Calculated properties

| crystal | symmetry | case | theory | remark | result |
|---|---|---|---|---|---|
| Ni2AuIn | P4/mmm | - | DFT-HSE06 | doubtful | average vF 5.615 10⁵ m/s |
| ZnPd2Ta | P4/mmm | - | DFT-PBEsol | doubtful | average vF 5.582 10⁵ m/s |
| Pt3Pd | Pm-3m | - | r2SCAN+SOC | doubtful | average vF 2.910 10⁵ m/s |
| Pt3Cd | Pm-3m | - | rev-vdW-DF2 | doubtful | average vF 3.839 10⁵ m/s |
| PdNi2Sn | P4/mmm | - | DFT-HSE06 | - | average vF 2.397 10⁵ m/s; isotropic shear modulus μ (Hill approximation) 73.06 GPa; Young's modulus (Voigt–Reuss–Hill average) 192.2 GPa; elastic stiffness constant C11 252.6 GPa; elastic stiffness constant C12 137.3 GPa; elastic stiffness constant C13 136.7 GPa |
| NiMoTi2 | P4/mmm | - | DFT-HSE06 | doubtful | average vF 5.051 10⁵ m/s |
| Mn3Co | Pm-3m | - | DFT-r2SCAN | doubtful | average vF 3.005 10⁵ m/s |
| CuAgInPd | P4mm | on the lattice of PdAuAgCu | DFT-PBEsol | doubtful | average vF 7.242 10⁵ m/s |